* Ag4Cl2IBr (space group C2): GFN1-xTB (tight binding) mean atomic volume 31 Å³ per atom
* NbMo15 (space group Pm-3m, #221): r2SCAN+SOC mean atomic volume 16 Å³ per atom